Si(100)-(2×1), with one Cl on each dimer atom, etch step (*O)2(*SiCl)SiCl + HCl(g) → (*O)2SiCl2 + *SiHCl (HCl breaking the Si-Si dimer bond; O inserted in two of its back bonds), 1.18 nm² cell by r2SCAN+rVV10 → silicon-chlorine distance in the transition-state geometry, for the bond that forms 2.78 angstrom, silicon-hydrogen distance in the transition-state geometry, for the bond that forms 1.82 angstrom, chlorine-hydrogen distance in the transition-state geometry, for the bond that breaks 1.69 angstrom, Si-Si distance at the transition state, a bond that the reaction breaks 2.85 angstrom, lower bound for the TS imaginary mode (magnitude) 759 cm⁻¹
pristine W(110) surface, reaction SiH2Cl2 → SiH2Cl* + Cl* (dissociative adsorption), lateral cell area of 1.13 nm² by r2SCAN+rVV10 → transition-state interatomic distance of the Si–Cl bond broken in the reaction 2.55 angstrom, lower bound on the imaginary mode frequency at the first-order saddle point 140 cm⁻¹